crystal & case & method & Ru-Al distance (additional bond between the two reactants) [Å] & Ru-Al Mayer bond order (additional bond between the two reactants) & Ru-H distance (additional bond between the two reactants) [Å] & Ru-H Mayer bond order (additional bond between the two reactants) & Cl-Al distance (additional bond between the two reactants) [Å] & Cl-Al Mayer bond order (additional bond between the two reactants) \\
\hline
product-side complex on the gas-phase ligand-exchange pathway from RuCl4 + AlH3 to RuHCl3 + AlH2Cl & singlet spin state & ωB97X-D3(BJ) & 2.60 & 0.43 & 1.57 & 0.71 & 2.17 & 0.82 \\